First-principles data

corundum vanadium(III) oxide, under 15 GPa pressure by DFT-PBE => net spin moment 0.43 μB/atom
Fe5CoPtCu [P4/mmm] by DFT-PBE => net spin moment 1.86 μB/atom
trigonal Cr1 Ni1 Se2 [P-3m1, #164] by WC => net spin moment 0.56 μB/atom
TaCoNiSi2 [I-4m2], on the lattice of HfCoNiSi2 by PW91 => net spin moment 0.14 μB/atom